Simulation summary

Hg2STe (R3m, no. 160), -0.75% axial strain in the [11-20] direction / LDA / mean transverse normal strain: 0.273 %
TiCoRuTa (P4mm, no. 99) / PBE / ρλ figure of merit for basal-plane transport: 12.31 10⁻¹⁶ Ω m²